Simulation summary

rev-vdW-DF2 gives the band of the antisymmetric Si-O stretch of O bonded to two Si (one mode per cell) at the reacting site after the step O-H* + SiMe3(NMe2) → O-SiMe3* + HNMe2 on α-cristobalite SiO2(101) surface with 4.9 single silanol groups per nm² (1.6 nm² cell) (remark: not checked against measurements; the product may have lower forms) an I_IR per cell (E ⊥ surface) of 310 km/mol. GGA-PBEsol predicts that the band of the Si-N stretch of NH2 bonded to Si (2 modes per cell) at the reacting site after the step N-H* + SiPh(OMe)3 → N-SiPh(OMe)2* + MeOH on β-Si3N4(0001) with surface densities of 6.0 nm⁻² for NH2 and 6.0 nm⁻² for NH (1.5 nm² cell) (remark: not checked against measurements; the product may have lower forms; rough, from few k-points) has an IR intensity per cell summed over both in-plane directions of 220 km/mol.